{"compound": "GaAl6P4As3", "space_group": "#160", "system": "neutral arsenic-site vacancy (site 1 of 3), relative to the pure elements, supercell of 42 atoms", "method": "GGA-PBEsol", "formation enthalpy [eV]": 3.7}
{"compound": "calcium orthostannate", "space_group": "#55", "method": "HSE", "calculated band-gap energy [eV]": 4.5, "measured": "band gap 5.05 eV"}
{"compound": "SiSn", "space_group": "Fmmm", "system": "neutral Li interstitial, 48-atom cell, Si-rich", "method": "mBEEF", "remark": "doubtful: it includes the strain energy of another functional's geometry", "formation enthalpy [eV]": -0.1}
{"compound": "HgZn3Se4", "space_group": "#156", "system": "(11-20) surface plane, 8.1-Å-thick slab", "method": "HSE", "calculated band-gap energy [eV]": 2.4}
{"compound": "VMn5Ga4", "space_group": "#123", "system": "(1 0 1) surface plane, 11.1-Å-thick slab", "method": "r²SCAN", "remark": "doubtful", "net spin moment [μB per atom]": 1.4}
{"compound": "TaMo3Se8", "space_group": "#6", "system": "two-dimensional (2D) nanosheet, 2 ML", "method": "rVV10", "cleavage energy Ecl [J/m2]": 0.5}
{"compound": "CoAgAl2", "space_group": "#164", "system": "mercury replacing aluminum, sublattice concentration 1/18", "method": "r²SCAN", "remark": "doubtful", "ΔE_sub [eV]": 1.3}
{"compound": "Nb4V2C3", "system": "(10-10) thin film, t_film ≈ 9 Å, surface ∥ parent {11-20}_hex, Hf replacing the outermost Nb", "method": "PBEsol+DMFT", "calculated band-gap energy [eV]": 0.0}
{"compound": "MgIn6Sn2", "space_group": "#164", "system": "(11-20) surface plane, 5.2-Å-thick slab", "method": "HSE", "remark": "doubtful: it includes the strain energy of another functional's geometry", "specific surface energy [J/m2]": 0.4}
{"compound": "RbCl2F", "space_group": "#8", "method": "HISS", "calculated direct band gap [eV]": 5.329}
{"compound": "WMoS2Te2", "system": "sheet", "method": "HSE12s", "remark": "doubtful", "E_vac − E_CBM [eV]": 3.2}
{"compound": "Y3ScIn4", "space_group": "#123", "system": "(1 1 0) surface plane, 10.3-Å-thick slab", "method": "HSE12s", "remark": "doubtful: it includes the strain energy of another functional's geometry", "specific surface energy [J/m2]": 0.9}